Computed values

Q: What does HSE06 on r2SCAN geometries give for an O atom (bonded to 1 In and 2 Ga; 3.55 Å from the defect) at an O vacancy with one H 2.6 Å away (charge -1; as H on metal; the missing O was bonded to 1 In and 2 Ga; the metals nearest to the vacant site are Ga at 1.4 Å, In at 1.9 Å, Ga at 2.1 Å, Zn at 3.1 Å and Ga at 3.4 Å) in amorphous In-Ga-Zn oxide (In:Ga:Zn = 1:4:1) (remark: such values missed their lab check; a learned potential made the glass; metals trap two of the electrons, and in HSE06 such forms are almost never as stable as charge +1)?
A: The ¹⁷O C_Q is 5.60 MHz.

Task: estimate the HSE06 on r2SCAN geometries result for an O atom (neighbours Ga at 1.75 Å (which has 4 O), Ga at 1.80 Å (4 O); 2.48 Å from the defect) at an O vacancy holding two H (charge 0; as two H on metals; the missing O was bonded to 3 Ga; nearest metals Ga at 1.9 Å, Ga at 2.2 Å, Ga at 2.6 Å, Ga at 2.7 Å and Ga at 2.9 Å) in amorphous-phase Ga2O3 (remark: such values missed their lab check; a learned potential made the glass).
Answer: ¹⁷O C_Q -6.78 MHz and asymmetry parameter η of the electric field gradient tensor 0.71

Task: estimate the LAK on r2SCAN geometries result for an O atom (bonded to 2 Ga and 1 Zn; 3.36 Å from the defect) at interstitial H (charge +1; as a hydroxyl; nearest metals Zn at 2.3 Å, Ga at 2.3 Å, Zn at 2.4 Å, Ga at 2.6 Å and Ga at 2.6 Å) in a-GaZnO (Ga:Zn = 1:1) (remark: such values missed their lab check; a learned potential made the glass).
Answer: ¹⁷O C_Q 4.22 MHz

Task: estimate the DFT-r2SCAN result for an O atom (bonded to 1 Ga and 2 Zn; 3.33 Å from the defect) at an O vacancy (charge 0; the missing O was bonded to 1 Ga and 3 Zn; nearest metals Ga at 1.6 Å, Zn at 1.7 Å, Zn at 1.8 Å, Zn at 2.7 Å and Zn at 3.0 Å) in a-InGaZnO (In:Ga:Zn = 1:3:6) (remark: such values missed their lab check; a learned potential made the glass).
Answer: ¹⁷O C_Q 5.23 MHz and asymmetry parameter η of the electric field gradient tensor 0.63

Q: What does DFT-r2SCAN give for an O atom (bonded to 1 In and 2 Ga; 3.33 Å from the defect) at an O vacancy with one H 3.9 Å away (charge -1; as H on metal; the missing O was bonded to 2 Ga and 1 Zn; the metals nearest to the vacant site are Ga at 1.3 Å, Ga at 2.1 Å, In at 2.1 Å, Ga at 3.3 Å and Ga at 3.4 Å) in amorphous In-Ga-Zn oxide (In:Ga:Zn = 1:2:1) (remark: such values missed their lab check; a learned potential made the glass; metals trap two of the electrons, and in HSE06 such forms are almost never as stable as charge +1)?
A: The ¹⁷O C_Q is 4.58 MHz and the asymmetry parameter η of the electric field gradient tensor is 0.33.

Task: estimate the LAK on r2SCAN geometries result for an O atom (bonded to 1 In and 2 Ga at 1.84 to 2.22 Å) in amorphous In-Ga-Zn oxide (In:Ga:Zn = 3:1:1) (defect-free, quenched sample 8) (remark: such values missed their lab check; a learned potential made the glass).
Answer: ¹⁷O C_Q 4.21 MHz

Task: estimate the r2SCAN with semicore states result for an O atom (bonded to 4 Ga at 1.95 to 2.11 Å) in amorphous In-Ga oxide (In:Ga = 1:5) (defect-free, quenched sample 5) (remark: such values missed their lab check; a learned potential made the glass).
Answer: ¹⁷O C_Q 2.89 MHz

Q: What does LAK on r2SCAN geometries give for an O atom (bonded to 2 In and 2 Zn; 3.09 Å from the defect) at an O vacancy holding one H (charge -1; as H on metal; the missing O was bonded to 1 In and 2 Zn; nearest metals Zn at 1.7 Å, Zn at 1.9 Å, In at 2.1 Å, Zn at 3.3 Å and Zn at 3.5 Å) in amorphous In-Zn oxide (In:Zn = 1:1) (remark: such values missed their lab check; a learned potential made the glass; it may ionize in a larger cell; metals trap two of the electrons, and in HSE06 such forms are almost never as stable as charge +1)?
A: The ¹⁷O C_Q is -0.87 MHz.

Task: estimate the DFT-r2SCAN result for an O atom (neighbours Ga at 1.85 Å (which has 4 O), Zn at 2.07 Å (5 O), In at 2.09 Å (5 O); 2.43 Å from the defect) at an O vacancy (charge +2; the missing O was bonded to 1 In and 2 Ga; nearest metals Ga at 2.4 Å, In at 2.5 Å, Ga at 2.5 Å, Zn at 2.9 Å and Zn at 3.3 Å) in a-InGaZnO (In:Ga:Zn = 1:3:2) (remark: such values missed their lab check; a learned potential made the glass).
Answer: ¹⁷O C_Q 4.31 MHz and asymmetry parameter η of the electric field gradient tensor 0.67

Task: estimate the DFT-r2SCAN result for an O atom (bonded to 4 In; 3.28 Å from the defect) at an O vacancy with one H 4.3 Å away (charge -1; as H on metal; the missing O was bonded to 2 In and 1 Ga; the metals nearest to the vacant site are In at 1.8 Å, In at 2.0 Å, In at 2.2 Å, In at 2.3 Å and In at 3.8 Å) in amorphous In-Ga oxide (In:Ga = 2:1) (remark: such values missed their lab check; a learned potential made the glass; it may ionize in a larger cell; metals trap two of the electrons, and in HSE06 such forms are almost never as stable as charge +1; the sign means little, as η is near 1).
Answer: ¹⁷O C_Q 2.77 MHz and asymmetry parameter η of the electric field gradient tensor 0.90

Q: What does LAK on r2SCAN geometries give for an O atom (bonded to 2 In and 2 Zn; 3.89 Å from the defect) at interstitial H (charge -1; as a hydroxyl; nearest metals Zn at 2.4 Å, Zn at 2.6 Å, Zn at 2.7 Å, Zn at 2.9 Å and Zn at 3.0 Å) in a-InZnO (In:Zn = 1:5) (remark: such values missed their lab check; a learned potential made the glass; it may ionize in a larger cell; metals trap two of the electrons, and in HSE06 such forms are almost never as stable as charge +1)?
A: The ¹⁷O C_Q is 2.50 MHz.

Q: What does LAK on r2SCAN geometries give for an O atom (bonded to 3 In at 2.07 to 2.12 Å) in a-InGaZnO (In:Ga:Zn = 3:2:1) (defect-free, quenched sample 3) (remark: such values missed their lab check; a learned potential made the glass)?
A: The ¹⁷O C_Q is 5.38 MHz.